Formula; Symmetry; System; Method; Remark; Surface energy σ [J/m2]
BiTaO4; P-1, no. 2; (001)-oriented surface; r2SCAN; -; 0.74
AlCr7O12; R3, no. 146; (0001)-oriented surface; r²SCAN+U; -; 1.75
zincblende CrTe; -; (110)-oriented surface; r2SCAN; -; 0.25
TiMo4Mn3; R-3m, no. 166; (21-31)-oriented surface; r2SCAN; -; 2.53
TaNb4Fe4Si4; I4/m, no. 87; (210)-oriented surface; r2SCAN; -; 2.70
Hf3CN; R3m, no. 160; (01-18)-oriented surface; r2SCAN; -; 2.04
spinel Y2MgTe4; -; (100)-oriented surface; r2SCAN; -; 0.48
Ba2SbI; R-3m, no. 166; (10-17)-oriented surface; r2SCAN; -; 0.31
Sc2Ni3Si; P63/mmc, no. 194; (10-10)-oriented surface, no spin; r2SCAN; -; 1.99
PaSc3Ir4Sb4; P-43m, no. 215; (100)-oriented surface; r2SCAN; -; 1.29
C26H26O2N10S14; P-1, no. 2; (001)-oriented surface; r²SCAN+rVV10; -; 0.15
Ta4Mn5CoAl2; Amm2, no. 38; (111)-oriented surface; r2SCAN; -; 2.66
MoCr2Mn2; I4/mmm; (116) surface; r²SCAN+rVV10; -; 2.70
Li3PO4; I-42m; (101) surface; r2SCAN; may be polar; 1.56
TcMn4Os3; P-6m2, no. 187; (10-10)-oriented surface; r2SCAN; -; 2.40
La2MgGeO6; R-3, no. 148; (11-20)-oriented surface; r2SCAN; -; 1.23
BaCoPd4; P-6m2; (10-10) surface; PBEsol; -; 1.30
Cs10Ge4MoS16; Cm, no. 8; (001)-oriented surface; r2SCAN; -; 0.09
V9Os3Ir2B22; P-6m2, no. 187; (0001)-oriented surface; r2SCAN; -; 2.86
NbVSe6; Pm, no. 6; (10-3)-oriented surface; r²SCAN+rVV10; perhaps lowered by a distortion; 0.25
D03 Ta3W; Fm-3m, no. 225; (111)-oriented surface; r2SCAN; -; 3.16
Ti2NbTc; Fm-3m, no. 225; (310)-oriented surface; r2SCAN; perhaps lowered by a distortion; 2.06
CrRu3; P63/mmc; (10-10) surface; r2SCAN; -; 2.69
Li6Nb4Mn5H30; I4, no. 79; (101)-oriented surface; r2SCAN; -; 0.52